Computed values

CsRb2TlAt4 in R-3m by r2SCAN+rVV10 -> K0 15 GPa
Mn2Sn2O5 in P2_1/c by r2SCAN+U+rVV10 -> heat of formation -1.82 eV per atom
HfZr3N3 in Pm-3m by DFT (r2SCAN) -> average volume per atom 13.6 A^3/atom
V2GaN in P6_3/mmc by DFT (r2SCAN) -> heat of formation -0.86 eV per atom
As2O5 in Pnna by DFT (r2SCAN) -> crystal density 3.92 g/cc, E_compound − E_competing phases 29 meV per atom, cohesive energy 3.98 eV per atom; vs expt.: As2O5 (P212121): cohesive energy = 4.32 eV per atom; As2O5 (amorphous): density = 4.32 g/cm³ (298 K)
ScIn3O3 in P4/mmm by DFT (r2SCAN) -> heat of formation -1.77 eV per atom
Y5Al2S5 in P4/mmm by a learned potential, on a structure that the potential relaxed and DFT didn't -> volume after relaxation with a machine-learning interatomic potential instead of DFT 21.33 A^3/atom, MLFF formation energy E_form of the MLFF-optimised structure without DFT re-optimisation -1.843 eV per atom, ΔE_MLIP vs. competing phases (MLIP-relaxed, not DFT-relaxed) 105 meV per atom
V5Rh3 in P-4m2 by DFT (r2SCAN) -> average volume per atom 13.4 A^3/atom
ZrTi5C6 in C2/m by DFT (r2SCAN) -> crystal density 5.23 g/cc, E_compound − E_competing phases 45 meV per atom, cohesive energy 7.17 eV per atom, total density of states (TDOS) at EF 0.13 per eV per atom
SnGeO in P63mc by r2SCAN+rVV10 -> crystal density 4.44 g/cc, E_compound − E_competing phases 421 meV per atom, cohesive energy 4.01 eV per atom, total density of states (TDOS) at EF 0.10 per eV per atom
CoMnGaCrN4 in Pmn21 by DFT (r2SCAN) -> net magnetic moment μ 0.38 μB per atom
CoSc2VN4 in P-1 by DFT (r2SCAN) -> heat of formation -1.31 eV per atom
Ti2V3P5 in P-6m2 by r2SCAN+rVV10 -> heat of formation -0.99 eV per atom
Ni3ZrO5 in P-1 by r2SCAN+U -> calculated Eg (direct) 3.09 eV
ordered Sn0.5Ge0.5 in Pnnm by DFT (r2SCAN) -> modulus of rigidity 36 GPa, Young's modulus of elasticity 88 GPa
Sr2YMnO5 in C2/m by r2SCAN+U -> crystal density 5.19 g/cc, E_compound − E_competing phases 39 meV per atom
Ca2Ni9O13 in Cm by DFT (r2SCAN) -> average volume per atom 9.6 A^3/atom
BaV2Sb2 in Pnma by DFT (r2SCAN) -> net magnetic moment μ 1.20 μB per atom
PbGeO4 in P2/c by DFT (r2SCAN) -> modulus of rigidity 76 GPa, Young's modulus of elasticity 199 GPa
Ga3ZrO6 in R-3 by DFT (r2SCAN) -> heat of formation -2.37 eV per atom
Ca2NiSi3 in Fmmm, (012) surface, no spin by DFT (r2SCAN) -> surface energy per unit area 1.10 J m-2
Sc2GaB2 in Pmm2 by DFT (r2SCAN) -> crystal density 4.33 g/cc, E_compound − E_competing phases 71 meV per atom, cohesive energy 5.40 eV per atom, total density of states (TDOS) at EF 0.41 per eV per atom
K2Hg2O2(O2) in Cmmm by derived from DFT (r2SCAN) -> r2SCAN mean-field band gap underlying one-shot GW 0.43 eV
MnMoF5 in C2/c, (11-2) surface by r2SCAN+U -> surface energy per unit area 0.52 J m-2